Calculated properties

Formula & Space group & System & Theory & Remark & Result \\
\hline
CuAlTeSe & Cc & - & r²SCAN+rVV10, Reuss's bound at 300 K & - & bulk modulus in the Reuss approximation at 300 K using r²SCAN with van der Waals corrections 63.5 GPa \\
Er₅Bi₂ & Cmcm & - & r²SCAN+rVV10 & - & average volume per atom 28.4 Å3/atom \\
Cu3Mg(OH)6Cl2 & P-3m1 & - & r²SCAN+U & the magnetic order is undecided & highest magnetic moment on any atom 0.72 μ_B; net magnetization 0.18 T; energy by which FM order is favored over the best competing order 0.0 meV per magnetic atom \\
ErNi₅H₆ & P3m1 & - & r²SCAN, for the best-conducting or the mean polarisation & above a zero of ε1 at 2.15 eV that is too damped to count & lowest plasmon energy for the most conductive or the average polarisation 13.79 eV \\
BaLuCuS₃ & Cmcm & temperature: 300, mass of: Lu, mass: 45.0 & Boltzmann equation in the hybrid HSE06, with Lu's mass set to 45 & - & orientationally averaged κ_ph at T = 300 K from the BTE with HSE06 force constants and an artificial mass for one element 2.60 W/mK; lattice thermal conductivity along the most conductive direction at 300 K from the Boltzmann transport equation (HSE06, atomic mass of one element changed) 3.73 W/mK; lattice thermal conductivity along the least conductive direction at 300 K (BTE, HSE06, atomic mass of one element changed) 1.98 W/mK; κ_L,max/κ_L,min at 300 K (HSE06 phonon BTE, mass of one element altered) 1.88; average isotopically pure lattice thermal conductivity at 300 K (BTE, HSE06, atomic mass of one element changed) 2.62 W/mK; average fractional linewidth Γ/ω at T = 300 K from the HSE06 phonon BTE with a fictitious mass for one atomic species 2.40 % \\
SmCu₄P₂ & P4₂/mnm & - & r2SCAN meta-GGA & - & r2SCAN electron-phonon resistivity at 300 K in the lowest-resistivity direction, including any SOC correction 19.26 uOhm cm \\
rutile iron difluoride & - & - & r2SCAN meta-GGA & - & G 35 GPa; E 95 GPa \\
Sc₂BiSe & P6₃/mmc & - & vdW-DF-cx & - & average volume per atom 22.9 Å3/atom \\
YSe₅ & Cmcm & - & r²SCAN+D4 & - & average volume per atom 27.8 Å3/atom \\
BiSb3Te6 & Pm & - & r²SCAN+rVV10 & - & average volume per atom 33.5 Å3/atom \\
Ba₃Zn₄ & Immm & - & r2SCAN meta-GGA & - & G 6 GPa; E 16 GPa \\
Cs8NaAu6 & R-3 & (11-20) surface & DFT (PBEsol) & - & surface energy 0.16 J/m² \\
Y₂InSn₃ & Amm2 & - & r2SCAN meta-GGA & - & net magnetization 0.00 μB/atom \\
LaV3O9 & P21/m & - & r2SCAN meta-GGA & - & max. principal κ_L (300 K, BTE, r2SCAN) 2.78 W/mK \\
Rb₂CuTaTe₄ & Fddd & - & r²SCAN+rVV10 & - & G 7 GPa; E 18 GPa \\
SrLaMnSbO₆ & Pc & (010)-oriented surface & r2SCAN meta-GGA & - & ionization energy 5.13 eV \\
CuPO₄ & C2/c & - & r²SCAN+U & - & four-phonon contribution to the total scattering rate of heat-carrying phonons at 300 K (BTE, r2SCAN+U) 11.3 % \\
Tb2PdO4 & P21/c & - & r2SCAN meta-GGA & - & average volume per atom 13.3 Å3/atom \\
praseodymium oxyselenide & P3̄m1 & - & HSE06 hybrid DFT & 4f levels left out & calculated direct gap E_g^dir 3.67 eV; calculated E_g (with SOC) 3.00 eV \\
Zr₂Se₃ & R3̄ & - & r2SCAN meta-GGA & - & spectral width of the hyperbolic region 0.16 eV; C* 9; CIE L* 56; a* (+ red, − green) 3; CIE 1976 colour parameter b* -8; smallest principal value of ħω_p 1.13 eV \\
corundum-type Mg₄Ta₂O₉ & - & - & HSE06 hybrid DFT & - & calculated direct gap E_g^dir 6.03 eV; mass density 6.20 g/cc; decomposition energy (negative if stable) -28 meV/atom \\
NaLiMgCl4 & Imma & - & HSE06 hybrid DFT & - & calculated VBM–CBM gap 6.45 eV \\
Mg2GeSiN4 & Pmn21 & - & r²SCAN+rVV10 with independent particles and HSE06's gap, where absorption reaches 1 per μm & 0.31 eV above the gap & optical absorption edge taken at α = 1 μm⁻¹ 4.32 eV \\
DyCuOSe & P4/nmm & - & r2SCAN meta-GGA & - & mass density 8.20 g/cc; decomposition energy (negative if stable) 10 meV/atom \\
BaPd₂In₃ & Cmcm & - & PBEsol with the coupling to phonons & - & γ 10.35 mJ/(mol K²) \\
Zn4O3Se & I-42m & - & r2SCAN meta-GGA & - & mass density 5.77 g/cc; decomposition energy (negative if stable) 112 meV/atom; cohesive energy 3.42 eV per atom \\
chalcopyrite cadmium tin diphosphide & I4̄2d & - & HSE06 with spin-orbit coupling where it matters, averaged at 300 K, over all directions & - & average effective mass of holes with the HSE06 hybrid functional 0.44 m₀ \\
La2SeF4 & R-3m & - & a fit to the RPA's screening (on r²SCAN's bands) & - & range-separation parameter μ 1.37 Å⁻¹ \\
Ba₃Fe₂Ge₄O₁₄ & C2 & - & Boltzmann equation in the hybrid HSE06 & - & fractional contribution of the wave-like channel to κ_ph at T = 300 K (BTE, HSE06 force constants) 22.38 %; mean ratio of phonon linewidth to phonon frequency at 300 K from the Boltzmann equation with HSE06 force constants 2.78 % \\
RbAgO & I4/mmm & - & r2SCAN meta-GGA & - & mass density 4.75 g/cc; decomposition energy (negative if stable) -72 meV/atom; cohesive energy 3.00 eV per atom \\
BaIr₂In₅ & Immm & - & r2SCAN meta-GGA & - & mass density 9.32 g/cc; decomposition energy (negative if stable) -14 meV/atom; cohesive energy 3.95 eV per atom; DOS at the Fermi level 0.48 per eV per atom \\
TiSnO4 & I41md & - & r2SCAN meta-GGA & - & mass density 5.66 g/cc; decomposition energy (negative if stable) 49 meV/atom; cohesive energy 5.74 eV per atom \\